Task: estimate the r2SCAN+D3(BJ)-ATM result for the Nb$_5$IrRh$_4$(110) surface (P4/mmm) (4.0-Å-thick slab) (remark: doubtful).
Answer: density of states within about 0.2 eV of the Fermi level 1.065 states/eV per atom